conversion of one MoCl4(g) with 2 CH3CH(CH3)OH(g) to Mo(s), releasing 2 CH3C(CH3)O(g) and 4 HCl(g) by CCSD(T) with measured sublimation enthalpies → ΔHr at 298 K 0.60 eV
reaction 1/2 [RhCl3]2(g) + 3/2 HCHO(g) → Rh(s) + 3/2 CO(g) + 3 HCl(g) by ωB97M(2) with measured sublimation enthalpies (remark: the same calculation in ωB97M-V missed its lab check) → ΔHr at 298 K -2.28 eV
reaction Ir(C2H4)2Cp(g) + 1/4 CH3OH(g) → Ir(s) + CpH(g) + 2 C2H4(g) + 1/4 CO(g) by CCSD(T) with measured sublimation enthalpies → ΔHr at 298 K 0.51 eV
reaction Ru(acac)2(CO)2(g) + 3 O2(g) → Ru(s) + 12 CO(g) + 7 H2(g), acac: acetylacetonate by ωB97M-V with measured sublimation enthalpies (remark: this method missed its lab check) → ΔHr at 298 K -2.06 eV